Calculated properties

- Ta10Ga6N in P-31m, Ge substituting for Ga, 1 in 12: HSE06 hybrid DFT substitution energy -0.39 eV